First-principles data

According to GGA-PBEsol, Ag₄Zn₃ intermetallic (Cmmm) has a density of states within about 0.4 eV of the Fermi level of 0.333 states/eV per atom.

At the HSE level, the (100) surface of SrZn2Sn2 (P21/m) (18.7 Å film) shows a computed band gap of 0.00 eV.

According to rSCAN, Nb₂CrMo₃ intermetallic (R3̄m) has a density of states within about 0.4 eV of the Fermi level of 1.038 states/eV per atom.

According to HSE, neutral In on the Mg site in Mg₃Rh₃In intermetallic (R3̄m) (28-atom host supercell) has a density of states within about 0.4 eV of the Fermi level of 0.204 states/eV per atom.

At the WC level, ZnSnSiO5 (Amm2) shows a computed widest gap near the Fermi level of 1.607 eV and a computed gap between filled and empty levels of 1.607 eV.

According to HSE, an orthorhombic perovskite CaVO₃(100) slab (film thickness 5.3 Å) has a density of states within about 0.4 eV of the Fermi level of 0.238 states/eV per atom.

At the GGA-PBEsol level, a PuOCl(100) slab (P4/nmm) (film thickness 7.9 Å) shows a mean distance to the nearest neighbour of 2.435 Å, a distance between the film's outermost nuclei of 5.990 Å and a shortest distance between two atoms of 2.161 Å.

At the GGA-PBEsol level, a (001)-oriented surface of CuWO₄ (copper tungsten oxide) (P2₁/c) (film thickness 5.3 Å) (remark: not the ground state) shows an electron affinity of 6.63 eV.